crystal, space group, system, method, remark, result, experiment
ordered Mg1.5Cd0.5Sn0.5Si0.5O4, "R3m, rhombohedral", -, GGA-PBEsol, -, shear modulus (Hill average) 62.75 GPa; Young's modulus (Hill average) 165.7 GPa; elastic constant C11 241.6 GPa; elastic constant C12 115.1 GPa; elastic constant C13 105.8 GPa, -
CdSnTe2, P-6m2, -, LDA, doubtful: it includes the strain energy of another functional's geometry, formation energy -0.05 eV/atom, -
AuInO2, "R-3m, rhombohedral", under uniaxial strain of -3% in the [11-20] direction, WC, -, density of states within about 0.2 eV of the Fermi level 0.148 states/eV per atom, -
YTaO4, P21, -, GGA-PBEsol, -, lattice constant a 5.134 Å; lattice constant b 5.180 Å; lattice constant c 5.338 Å; density 7.880 g/cm³; mean distance to the nearest neighbour 2.036 Å; β of the conventional cell 97.61 °, YTaO4 (phase not stated): density 7.5 g/cm³ (Nb-activated phosphor)
germanium tetraiodide (GeI4), "P-43m, cubic", -, rev-vdW-DF2, without LO-TO splitting, highest zone-center phonon frequency 230 cm-1, -
hexagonal Laves phase TaCr2, -, under an applied pressure of 15 GPa, GGA-PBEsol, without LO-TO splitting, highest zone-center phonon frequency 436 cm-1, -
BaSrHf2O6, P4/mmm, +1% biaxial strain in the (001) plane, PET-OMat-S+D3(BJ) (machine-learned potential), -, volume 14.5 Å³/atom, -
W3Ru, Pm-3n, -, GGA-PBE, -, density of states within about 0.2 eV of the Fermi level 1.064 states/eV per atom, -